DFT results

AgAuZr<sub>2</sub> (space group Pmmm), in the Zr<sub>2</sub>AuZn lattice | GGA-PBEsol | DOS near E<sub>F</sub> (about ±0.2 eV): 0.977 states/eV per atom | average electron speed at the Fermi level: 4.556 10⁵ m/s | isotropically averaged Drude plasma energy: 6.521 eV | direction-averaged ρλ: 6.720 10⁻¹⁶ Ω m²
GeSiZr<sub>4</sub> (space group I422), -3% (100) biaxial strain | HISS | DOS near E<sub>F</sub> (about ±0.2 eV): 0.332 states/eV per atom | E<sub>strained</sub> − E<sub>unstrained</sub>: 33.83 meV per atom | average in-plane normal stress (+ tensile, − compressive): -9.841 GPa
AlCuNiTi (space group F-43m), at 12 gigapascals | rMS-RPBEl | DOS near E<sub>F</sub> (about ±0.2 eV): 0.474 states/eV per atom | average electron speed at the Fermi level: 3.438 10⁵ m/s
TaNb3Mo4 (space group Pmmm), +0.8% uniaxial strain along [010] | r2SCAN+SOC | DOS near E<sub>F</sub> (about ±0.2 eV): 0.589 states/eV per atom | E<sub>strained</sub> − E<sub>unstrained</sub>: 0.644 meV per atom | applied uniaxial stress (σ > 0 for tension): 1.471 GPa
Ta2WNbC4 (space group Cmmm) | HSE | DOS near E<sub>F</sub> (about ±0.2 eV): 0.299 states/eV per atom
GaInZr2 (space group #123) | r2SCAN-L | DOS near E<sub>F</sub> (about ±0.2 eV): 0.659 states/eV per atom | average electron speed at the Fermi level: 4.170 10⁵ m/s
TiNb3C2N2 (space group I4/mmm) | r²SCAN | DOS near E<sub>F</sub> (about ±0.2 eV): 0.393 states/eV per atom
Hf<sub>3</sub>La (space group P-6m2) | rev-vdW-DF2 | DOS near E<sub>F</sub> (about ±0.2 eV): 0.952 states/eV per atom | average electron speed at the Fermi level: 2.745 10⁵ m/s
RhAl3 (space group Pm-3n) | TM | DOS near E<sub>F</sub> (about ±0.2 eV): 0.171 states/eV per atom
In<sub>3</sub>Pd<sub>2</sub> (space group P-3m1), uniaxially strained by +2.4% along [0001] | r2SCAN+SOC | DOS near E<sub>F</sub> (about ±0.2 eV): 0.272 states/eV per atom | applied uniaxial stress (σ > 0 for tension): 3.133 GPa
Cu<sub>2</sub>GeLa<sub>2</sub>Mg<sub>2</sub>Si<sub>3</sub> (space group C2), in the Mg<sub>2</sub>La<sub>2</sub>Ag<sub>2</sub>Si<sub>3</sub>Ge lattice | HSE | DOS near E<sub>F</sub> (about ±0.2 eV): 0.358 states/eV per atom
HfNZr<sub>2</sub> (space group Immm) | mBEEF | DOS near E<sub>F</sub> (about ±0.2 eV): 0.528 states/eV per atom | average electron speed at the Fermi level: 3.894 10⁵ m/s
CaCo<sub>2</sub>GaSi (space group I4mm) | r²SCAN | DOS near E<sub>F</sub> (about ±0.2 eV): 0.522 states/eV per atom
MoSi<sub>2</sub>Ti (space group Immm) | HSE | DOS near E<sub>F</sub> (about ±0.2 eV): 0.441 states/eV per atom | average electron speed at the Fermi level: 6.250 10⁵ m/s
C<sub>3</sub>VZr<sub>2</sub> (space group I4/mmm), in the Zr<sub>2</sub>TiC<sub>3</sub> lattice | LDA | DOS near E<sub>F</sub> (about ±0.2 eV): 0.404 states/eV per atom
C<sub>2</sub>Hf<sub>3</sub>N (space group P-3m1), +1.8% [0001]/[1-100] shear strain | HSE | DOS near E<sub>F</sub> (about ±0.2 eV): 0.127 states/eV per atom | E<sub>strained</sub> − E<sub>unstrained</sub>: 2.624 meV per atom | shear stress σ<sub>s</sub>: 3.845 GPa